DFT results

LDA gives Fe$_{2}$Bi$_{2}$O$_{7}$ [C2/m] (remark: doubtful: the gap is so narrow that the bands may be crossed or inverted) a computed bandgap energy of 0.07 eV.
PET-OMat-S (machine-learned potential) gives ZnRh$_{2}$ [Fd$\bar{3}$m] a polycrystalline longitudinal elastic wave velocity v$_{l}$ of 4.818 km s⁻¹, a S-wave velocity of the polycrystalline material of 2.109 km s⁻¹ and a Debye temperature (elastic) of 284.2 K.
GGA-PBEsol gives CdSiN2 [I-42d] (at 6 GPa) an atomic volume of 11.4 A^3/atom.
GGA-PBEsol predicts that La$_{3}$YO [Pm$\bar{3}$m] has a G$_{Hill}$ of 32.90 GPa, a Young's modulus (Voigt–Reuss–Hill average) of 82.96 GPa, an elastic tensor component C$_{11}$ of 92.16 GPa, an elastic tensor component C$_{12}$ of 40.68 GPa, an elastic tensor component C$_{44}$ of 38.76 GPa and a directionally averaged bare plasma frequency of 4.163 eV.
HISS gives rock-salt gallium telluride (+4.5% shear strain between [001] and [110]) a lowest optical phonon frequency at Γ (imaginary shown as negative) of 46.91 1/cm.
GGA-PBEsol predicts that Ca$_{2}$Au$_{3}$Ga [Pmm2] has an atomic volume of 21.4 A^3/atom.
GGA-PBEsol predicts that Pb$_{4}$GeSe$_{2}$Te$_{3}$ [R3m] has a G$_{Hill}$ of 31.18 GPa, a Young's modulus (Voigt–Reuss–Hill average) of 77.53 GPa, an elastic tensor component C$_{11}$ of 89.74 GPa, an elastic tensor component C$_{12}$ of 21.98 GPa and an elastic tensor component C$_{13}$ of 38.57 GPa.
HSE gives magnesium selenide [Cmc2$_{1}$] a computed bandgap energy of 3.64 eV. In the lab, MgSe (zinc blende, F-43m) shows a band gap of 4.05 eV (300 K).